First-principles data

According to DFT (PBE), Zr$_{2}$LaNaO$_{6}$ in Imm2 has a ΔE relative to I$\bar{4}$2m of -16.50 meV/atom.